- Ba2Ni2TeIO12 [C2]: r²SCAN+U maximum on-site magnetic moment 2.02 μ_B, Js 0.13 T
- triclinic La2AlSe5 [P1]: r²SCAN+rVV10 V/N 26 Å3/atom
- cubic TiV2O4 [Fd-3m]: r²SCAN+U formation enthalpy -2.7 eV/atom
- orthorhombic Li6Al3TaF20 [Cmm2]: r2SCAN mass per unit volume 3.64 g/cm³, decomposition energy ΔEd (compound minus competing phases) 72 meV atom⁻¹, E_coh 4.99 eV/atom
- orthorhombic BiOsO4 [Pnna]: HSE06 computed smallest direct gap 1.60 eV
- triclinic C4P2F12 [P-1]: r²SCAN+rVV10 mass per unit volume 2.42 g/cm³, decomposition energy ΔEd (compound minus competing phases) 632 meV atom⁻¹, E_coh 4.23 eV/atom
- trigonal NbCr2C2(01-13) surface [P-3m1], nonmagnetic calculation: PBEsol specific surface energy 2.8 J m⁻²
- InMo3N5 [P3m1]: PET-MAD, harmonic, on a structure that the potential relaxed and DFT didn't minimum optical mode frequency at Γ from a machine-learning force field (MLFF, imaginary modes negative) 47 cm⁻¹, highest Γ-point phonon frequency without LO-TO splitting (machine-learning potential) 1059 cm⁻¹, minimum phonon frequency over cell-doubling q-points with a machine-learned interatomic potential (negative values denote imaginary frequencies) 33 cm⁻¹, most negative phonon frequency (MLIP, 0 if no imaginary modes) 0 cm⁻¹, highest phonon wavenumber calculated with a machine-learning force field 1059 cm⁻¹, average vibrational frequency calculated with a machine-learned force field 416 cm⁻¹